Calculated properties

According to HSE06 ΔSCF on r²SCAN+rVV10 geometries, a surface Ge atom (bonded to 3 Ge, and to Cl of the adsorbate; 0.5 Å below the adsorbate-free surface's top heavy atom) beside the adsorbed product of the step AlCl3 → AlCl2* + Cl* on bare Ge(100) p(2×2) surface with tilted dimers (adsorption density 0.78 nm⁻²) (remark: its lab check passed, but had no case like this; a 3p hole stands in for the 3d one; the product may have lower forms) has a Ge 3d5/2 core ionization energy (relative to the vacuum level of the surface with no adsorbate, calibrated using one experimental peak) of 34.38 eV and a ΔEB(Ge 3d5/2) relative to the substrate line of 0.56 eV.

At the G0W0@ωB97X-D3(BJ)//ωB97X-D3(BJ) level, gaseous Ni(dmamp)2 (name: bis(1-dimethylamino-2-methyl-2-propoxo)nickel) (remark: not checked against measurements) shows an ionization energy of occupied level 13, counted from the highest, degenerate levels grouped of 12.3 eV, an ionization energy of occupied level 14, counted from the highest, degenerate levels grouped of 12.6 eV, an ionization energy of occupied level 15, counted from the highest, degenerate levels grouped of 13.3 eV, an ionization energy of occupied level 16, counted from the highest, degenerate levels grouped of 13.9 eV, an ionization energy of occupied level 17, counted from the highest, degenerate levels grouped of 14.3 eV and an ionization energy of occupied level 18, counted from the highest, degenerate levels grouped of 14.7 eV.

According to r²SCAN, an unsupported Ø 0.58 nm nanowire with [2-1-10] axial orientation, made of tantalum heminitride (P-3m1) (wire stoichiometry Ta4N2, 6 atoms in the 1D unit cell, temperature 300 K, axial current flow) (remark: not checked against measurements; magnetic here, unlike the bulk, perhaps spuriously) has a ballistic conductance at E − EF = -0.2 eV of 3.97 G₀, a ballistic conductance at E − EF = -0.1 eV of 4.00 G₀, a ballistic conductance at E − EF = +0.1 eV of 4.05 G₀ and a ballistic conductance at E − EF = +0.2 eV of 4.95 G₀.

At the transition-state theory on RPBE//r²SCAN+rVV10 level, the reaction O-Ta(NtBu)(NEtMe)2* + H2O → O-Ta(NtBu)(NEtMe)(OH)* + HNEtMe (co-reactant's ligand exchange; following O-H* + Ta(NtBu)(NEtMe)3 → O-Ta(NtBu)(NEtMe)2* + HNEtMe; the grafted Ta is bonded to one O of the surface) on hydroxylated α-cristobalite SiO2(101) (single silanols, 4.9 OH/nm²) (1.63 nm² supercell) (remark: r2SCAN+rVV10 missed its lab check on barriers; a higher saddle may lie on the way; a lower path may exist; the reference surface relaxed to a lower form) shows a log10 of the reaction rate per free site (s⁻¹) from the gas phase at 1 Torr and 100 °C of -4.3, a log10 of the reaction rate per free site (s⁻¹) from the gas phase at 1 Torr and 200 °C of -3.3, a log10 of the reaction rate per free site (s⁻¹) from the gas phase at 1 Torr and 300 °C of -2.6, a log10 of the reaction rate per free site (s⁻¹) from the gas phase at 1 Torr and 400 °C of -2.1, a common logarithm of the rate coefficient in s⁻¹ for reaction from the adsorbed state at T = 100 °C of 4.3 and a common logarithm of the rate coefficient in s⁻¹ for reaction from the adsorbed state at T = 200 °C of 5.8.

At the ωB97X-D3(BJ) level, the prereaction complex for the insertion SiH3N(CH3)2(g) + SiHCl(g) → CH3N(CH3)SiH2SiH2Cl(g) (in the singlet electronic state) shows a S − S(separated reactants) at 298 K and 1 bar of -186.4 J/(mol K), an additional inter-reactant N–Si bond distance of 2.01 angstrom, a Mayer bond order (MBO) of the additional N–Si bond linking the reactants of 0.62 and a sum of Hirshfeld atomic charges Σq over the fragment from reactant 1 of 0.28 e.

At the r²SCAN level, the Ag_Zn–H_i pair in zinc-blende ZnS (F-43m) (0 charge state, C_3v configuration) shows a H–S bond length at the defect (64-site supercell, single k-point) of 1.369 angstrom and a net integrated spin magnetization of 0 Bohr magnetons.

At the LDA on r²SCAN+rVV10 geometries level, a polar Pca2_1 HfO2(001) slab between the (110) faces of two tungsten electrodes shorted together (ferroelectric thickness 8 cation layers, mismatch strain applied to the bcc W metal, abrupt junctions, one domain, P referred to centrosymmetric cubic fluorite) (remark: not checked against measurements) shows an out-of-plane electric field in the film (negative when opposite to the polarization) of 2.5 MV/cm.

According to HSE06 ΔSCF on r²SCAN+rVV10 geometries, a surface F atom (bonded to Hf; 0.5 Å below the adsorbate-free surface's top heavy atom) beside intact adsorbed AsH3 on fluorinated (-111) face of monoclinic-phase HfO2 carrying 18.3 fluorine atoms per square nanometer (adsorption density 0.76 nm⁻²) (remark: its lab check passed, but had no case like this; the surface is metastable, as it has a lower form; a bond of the surface opens) has a F 1s core ionization energy (relative to the vacuum level of the surface with no adsorbate, calibrated using one experimental peak) of 691.17 eV.

According to HSE06 + one-dimensional multiphonon theory, the La_Zr–V_O pair in ordered Hf0.5Zr0.5O2 (Pc) (at an O site coordinated by 1 Hf and 2 Zr (mean distance 2.11 Å), magnetic moment 0 μB in charge state -1 and 1 μB in charge state -2) (remark: one charge is never the lowest (negative U); such values missed their lab check badly, and real capture can be far faster) has an electron capture cross section by direct multiphonon emission at room temperature for the defect in charge state -1 of 7.9e-18 cm², an electron capture cross section by direct multiphonon emission at 150 K for the defect in charge state -1 of 1.7e-18 cm², an electron capture cross section by direct multiphonon emission at 450 K for the defect in charge state -1 of 1.6e-17 cm², a direct multiphonon rate coefficient for electron capture at room temperature into the defect with initial charge q = -1 of 6.8e-11 cm³/s and an Ea of the electron capture cross section around 300 K, defect initially in charge state -1 of 0.05 eV.

At the optB86b-vdW on r²SCAN geometries level, Sc migration by the vacancy mechanism in ZrN (Fm-3m) (on Zr's site, paired with a vacancy of Zr, rich limits set by the pure elements or spontaneous vacancies, ignoring other compounds) (remark: the same calculation in r2SCAN missed its lab check; diffusion in real samples may be far faster) shows an activation energy for diffusion including vacancy formation in the zirconium-rich limit of 7.27 eV and an activation energy for diffusion including vacancy formation in the nitrogen-rich limit of 4.45 eV.

According to HSE06 ΔSCF, a Zn atom (bonded to 4 O at 1.92 to 2.08 Å; 4.5 Å from the defect's centre; 1.4 Å into the amorphous SiO2 from the interface) at an O vacancy with added N (charge +5; 2.1 Å into the amorphous InGaZnO4 from the interface) in a stack of a-SiO2/a-InGaZnO4 stack (remark: atoms' shifts narrowly missed their lab check; one small model of the interface; includes a wider rearrangement of the stack; an unsure alignment; atoms move off their sites; the passivant doesn't stay bonded at the defect) has a change in the same atom's Zn 2p binding energy on introducing the defect of 1.93 eV.

According to optB88-vdW on rev-vdW-DF2 geometries, an ordered monolayer of the sulfonic acid C8H18O3S (R-SO3H → RSO3* + ½ H2, R = octyl) on pristine Ir(111) (3.93 molecules/nm², 1 per cell) (remark: not checked against measurements; noisy by about 0.05 eV) has a work function of the unfunctionalized surface of 5.77 eV.